Computed values

LaOI on MoSi2N4
functional: HSE06 with r²SCAN's spin-orbit shift
calculated Eg(MoSi2N4): 2.40 eV
calculated Eg(LaOI): 4.50 eV

film of monoclinic TaTe2(20-1) on cubic AuZn(110)
functional: r²SCAN+rVV10
work of interfacial separation: 0.801 J m⁻²
minimum atom–atom distance between film and substrate: 2.76 Å
contact potential difference (CPD): 0.0649 eV

Fm-3m Au(111) on R-3c Ga2O3(0001)
functional: r²SCAN+rVV10
minimum atom–atom distance between film and substrate: 2.69 Å
interface dipole: -0.231 eV

film of cubic AlP(110) on cubic PbTe(100), fit 2
functional: r²SCAN+rVV10
work of interfacial separation: 0.449 J m⁻²
minimum atom–atom distance between film and substrate: 2.50 Å
interface dipole: 0.862 eV

rhombohedral NaBiO3(0001)/trigonal CaMg2N2(0001) heterojunction
functional: r²SCAN+rVV10 with HSE06 band edges
hole barrier from NaBiO3 into CaMg2N2: -2.83 eV
electron barrier from CaMg2N2 into NaBiO3: -3.50 eV

Fd-3m Mg2GeO4(111) on Pnna BiNbO4(010)
functional: r²SCAN+rVV10 with HSE06 band edges
hole barrier from Mg2GeO4 into BiNbO4: -0.419 eV
electron barrier from BiNbO4 into Mg2GeO4: 0.689 eV

Re in Cu at 450 K
functional: DFT-r2SCAN
ΔG_seg (bulk → GB): -0.270 eV
minimum segregation energy: -0.362 eV
excess volume per solute atom: 4.50 Å³

film of cubic Fe(110) on Pu2C3-type Y2C3(110)
functional: r²SCAN+rVV10
work of interfacial separation: 2.51 J m⁻²
minimum atom–atom distance between film and substrate: 1.85 Å
contact potential difference (CPD): 1.86 eV

cubic Ge(110)/cubic InSb(110) heterojunction
functional: r²SCAN+rVV10 with HSE06 band edges
hole barrier from Ge into InSb: 0.409 eV
electron barrier from InSb into Ge: 0.991 eV
observed: the interface of Ge with InSb: valence band offset 0 eV (in size, (110) face, amorphous Ge overlayer, photoemission), conduction band offset 0.5 eV (in size, (110) face, amorphous Ge overlayer, photoemission)

film of trigonal MgI2(0001) on rhombohedral Cs2O(0001)
functional: r²SCAN+rVV10
work of interfacial separation: 0.229 J m⁻²
minimum atom–atom distance between film and substrate: 4.10 Å
interface dipole: 0.885 eV

tetragonal Mo5Si3(110)/trigonal SiO2(01-11) contact
functional: r²SCAN+rVV10 with HSE06 band edges
remark: this method failed a lab check: a barrier's change between two metals on one substrate
n-type barrier height: 3.73 eV
p-type barrier height: 4.14 eV

Cmcm TiSi2(010) on P4/nbm BaAl2Te4(100), fit 2
functional: r²SCAN+rVV10
minimum atom–atom distance between film and substrate: 2.69 Å
interface dipole: -0.670 eV

cubic ScF3(110)/trigonal SiO2(01-11) heterojunction
functional: r²SCAN+rVV10 with HSE06 band edges
hole barrier from ScF3 into SiO2: -2.09 eV
electron barrier from SiO2 into ScF3: -1.17 eV

cubic TiCoSb(100)/skutterudite IrAs3(100) heterojunction, fit 2
functional: r²SCAN+rVV10 with HSE06 band edges
hole barrier from TiCoSb into IrAs3: -1.24 eV
electron barrier from IrAs3 into TiCoSb: -0.572 eV

tetragonal ZrO2(101)/scheelite-type HfGeO4(112) heterojunction, fit 2
functional: r²SCAN+rVV10 with HSE06 band edges
hole barrier from ZrO2 into HfGeO4: -0.193 eV
electron barrier from HfGeO4 into ZrO2: -0.744 eV

1L-PbO/1L-GeH
functional: r²SCAN+rVV10 with HSE06 band edges
electron barrier from GeH into PbO: 1.37 eV